* MgMnF4 (010) surface [No. 15], film thickness 10.8 Å: WC (remark: doubtful: it includes the strain energy of another functional's geometry) γ_surf 0.52 J m⁻²
* Ba2SrSeO6 (110) surface [No. 225], film thickness 5.9 Å: DFT (PBEsol) EA 2.69 eV
* Co6BSn2 [Fm-3m], (111) surface, 4.3 Å film: HSE06 hybrid DFT (remark: doubtful) spin polarisation of the electronic states near the Fermi level 42.09 %
* Mg2HfO4 [No. 12]: MACE-MPA-0 (machine-learned potential) volume 13.2 A^3/atom
* Sc3PdCu8 [No. 156]: DFT (PBEsol) N(E) within ~0.4 eV of EF 0.611 states/eV per atom
* HgIn2PbBr4 [C2/m]: evGW0@r²SCAN calculated band gap Eg 2.19 eV
* CuGe2As3 (010) surface [No. 44], film thickness 17.7 Å: r2SCAN meta-GGA N(E) within ~0.2 eV of EF 0.160 states/eV per atom
* ZrGa2-type TiAl2, vanadium dopant on a Ti site, 1 in every 12 substituted: r2SCAN meta-GGA a 3.907 angstrom, lattice constant b 12.07 angstrom, cell parameter along the c axis 3.969 angstrom, doped-site bond distance d_avg, averaged over the 12 nearest neighbours 2.794 angstrom, relative change in mean atomic volume -0.753 %
* orthorhombic LaTiO3 [Pnma], Ru substituting for Ti, 1 in 8: r²SCAN+rVV10 N(E) within ~0.4 eV of EF 0.274 states/eV per atom, spin polarisation of the electronic states near the Fermi level 79.92 %, total magnetic moment per cell 5.993 μB, max. atomic spin moment ms 0.668 μB
* MoSi2-type Au2Al, Fe dopant on an Al site (Fe_Al), 1 in every 9 substituted: r²SCAN+rVV10 N(E) within ~0.4 eV of EF 0.248 states/eV per atom, spin polarisation of the electronic states near the Fermi level -7.52 %, total magnetic moment per cell 3.679 μB, max. atomic spin moment ms 3.368 μB
* Co2Ni3 (0001) surface [No. 166], film thickness 10.0 Å: r²SCAN+rVV10 N(E) within ~0.2 eV of EF 0.943 states/eV per atom, spin polarisation of the electronic states near the Fermi level -69.38 %, max. atomic spin moment ms 1.951 μB
* BaSr2Cu [No. 160], neutral Sr antisite on the Ba site (Sr_Ba), 28-atom supercell, referenced to the pure elements: r2SCAN meta-GGA defect formation energy 0.00 eV